* amorphous SiO2 film surface with an areal OH density of 4.1/nm², reaction O-H* + Co(iPr-amd)2 → O-Co(iPr-amd)* + HiPr-amd (Co(iPr-amd)2 = bis(N,N'-diisopropylacetamidinato)cobalt) at a full inhibitor layer of (dimethylamino)trimethylsilane (bound by SiMe3(NMe2) + H* → SiC3H9* + C2H7N; 2.8 per nm²), less one molecule per cell,, A = 1.45 nm², P = 10 Pa: transition-state theory on optB88-vdW//r2SCAN+rVV10 (remark: not checked against measurements; one patch of a glass that a learned potential made; the slab has a lower form; with estimated vibrations) Arrhenius Ea of the reaction from the adsorbed state at 250 °C 0.37 eV, log k (base 10, k in s⁻¹) for the surface reaction from the adsorbed state at 250 °C 7.4, log kb (base 10, backward reaction, s⁻¹) at 250 °C 6.3, activation energy from the local Arrhenius slope for gaseous product desorption at 250 °C 1.29 eV, log10 k in s⁻¹ for the product desorption step at 250 °C 6.8, log10 of the reaction probability per surface collision at 250 °C -2.1
* clean TiN(100), bis(ethylcyclopentadienyl)ruthenium adsorbed on a full inhibitor layer of (dimethylamino)dimethyl(octyl)silane (bound by SiMe2(nOct)(NMe2) → SiC12H28N* + ½ H2; 1.1 per nm²), 1.78 nm² surface unit cell: r2SCAN+rVV10 (remark: not checked against measurements; its electronic state is in doubt) adsorption energy for molecular (undissociated) adsorption, negative if favorable -0.68 eV
* wurtzite CoO(0001) with 5.7 bridging OH per nm² (a model of cobalt's native oxide), reaction SiMe2(NMe2)2 → SiMe2(NMe2)* + NMe2* (SiMe2(NMe2)2 = bis(dimethylamino)dimethylsilane), 1.40 nm² cell: optB88-vdW//r2SCAN+rVV10 (remark: not checked against measurements; this method nearly closes the oxide's gap) reaction energy before product desorption, relative to the separated reactants -1.44 eV
* bare W(110), full inhibitor layer of aniline (bound by aniline → C6H6N* + ½ H2), 1.48 nm² cell, 2.7 molecules per nm²: RPBE//r2SCAN+rVV10 (remark: r2SCAN+rVV10 missed its lab check on layers' densities and losses) average energy change of the reaction per molecule -0.50 eV